## wurtzite AlSb in P63mc
PET-MAD-S 1.6 (machine-learned potential) results
ΔH$_f$: -0.26 eV/atom
measured: AlSb (zincblende, F-43m): formation enthalpy = -50.4 kJ/mol, or -0.261 eV/atom (298.15 K)

## SnO (stannous oxide) in Cmce
r2SCAN+rVV10 results
remark: doubtful: it includes the strain energy of another functional's geometry
ΔH$_f$: -1.25 eV/atom
measured: SnO (P4/nmm): formation enthalpy = -280.7 kJ/mol (298 K)

## Ca$_2$Cr$_{15}$Ga$_2$ in R$\bar{3}$m
DFT (PBE) results
ΔH$_f$: 0.35 eV/atom

## O$_6$SnSr$_2$Ti in P4/mmm
DFT (r2SCAN) results
ΔH$_f$: -2.98 eV/atom